We ran SCAN on a film with its surfaces parallel to the (100) planes of Cl4 H2 Mg3 (about 7 Å thick (on the ordered crystal's own axes)) and found that its E_vac − E_VBM is 7.8 eV.

We ran PBEsol on LiNbO3-type MgSiO₃(11-20) surface (7.3 Å film) and found that its E_vac − E_VBM is 6.9 eV.